DFT results

hexagonal Be3Rh2I12 [P622] was studied in DFT-r2SCAN, where its volume per atom equals 54.3 Å³/atom.

Within DFT-r2SCAN, rhombohedral Li9N2Br3 [R-3c] is found to have a volume per atom of 16.8 Å³/atom.

Within r²SCAN+rVV10, tetragonal Nb2MoO6 [P4_2/mnm] is found to have a volume per atom of 11.6 Å³/atom.

Within r²SCAN+rVV10, orthorhombic Li2PaI6 [Pnma] is found to have a volume per atom of 36.5 Å³/atom.

Co4NiPt [C2] was studied in DFT-r2SCAN, where its volume per atom equals 11.6 Å³/atom.

Within BEEF-vdW, tetragonal ScNbF7 [P4_2nm] is found to have a volume per atom of 14.3 Å³/atom.

GaAl2As3 [Cmc21] was studied in r²SCAN+rVV10, where its volume per atom equals 22.7 Å³/atom.

Within r²SCAN+rVV10, cubic Sr3PbTeSe3 [Pm-3m] is found to have a volume per atom of 31.8 Å³/atom.

Within r²SCAN+rVV10, Li2TeCl6 [P-31m] is found to have a volume per atom of 23.0 Å³/atom.

Within DFT-r2SCAN, HfTa2AlB4 [P63/mmc] is found to have a volume per atom of 11.5 Å³/atom.

Within DFT-r2SCAN, tetragonal NaHf2Ta2Al13Si [P4/nmm] is found to have a volume per atom of 16.8 Å³/atom.

Within r²SCAN+rVV10, cubic PbSn3Te4 [Pm-3m] is found to have a volume per atom of 32.6 Å³/atom.

Within HSEsol, orthorhombic K2CdH4 [Pnma] is found to have a volume per atom of 17.7 Å³/atom.

tetragonal PbPrO [P4/nmm] was studied in DFT-r2SCAN, where its volume per atom equals 23.6 Å³/atom.

tetragonal HfPt4 [P4/m] was studied in DFT-r2SCAN, where its volume per atom equals 15.9 Å³/atom.

Within r²SCAN+rVV10, rhombohedral CaMg3Te4 [R-3m] is found to have a volume per atom of 27.4 Å³/atom.

trigonal Ti6GaC5Sb [P3m1] was studied in DFT-PBEsol, where its volume per atom equals 12.0 Å³/atom.

hexagonal Hf10Tl2Ga3C6 [P-6m2] was studied in DFT-r2SCAN, where its volume per atom equals 16.4 Å³/atom.

Within DFT-r2SCAN, CrRu11AlGe11 [P3] is found to have a volume per atom of 14.2 Å³/atom.

TiAl2Si [Pmma] was studied in DFT-r2SCAN, where its volume per atom equals 15.2 Å³/atom.

Within HSEsol, rhombohedral Mg24IrN15 [R-3] is found to have a volume per atom of 12.5 Å³/atom.

monoclinic W4O11 [P2/m] was studied in DFT-r2SCAN, where its volume per atom equals 14.1 Å³/atom.

Within r²SCAN+rVV10, ZrTaOs2 [Fm-3m] is found to have a volume per atom of 16.5 Å³/atom.

monoclinic CuAg3Au2 [C2/m] was studied in DFT-r2SCAN, where its volume per atom equals 16.4 Å³/atom.